First-principles data

According to PET-OMat-S (machine-learned potential), NiPd3In2 (space group P-3m1) has a V/N of 16.4 Å³ per atom.
At the HSE06+D3 level, Ga2TeS (space group P-3m1) (+2.25% shear strain between [1-100] and [0001]) shows a computed bandgap of 1.51 eV.